Simulation summary

Within PBEsol, a neutral missing O atom in cubic Ba₂MgPtO₆ [No. 225] (30-atom cell, from the pure elements) is found to have a formation energy E_f of 2.07 eV.

Within PBEsol, orthorhombic Ag₅Cu₄(010) surface [No. 69] (8.1 Å film) is found to have an E_vac − EF of 4.47 eV.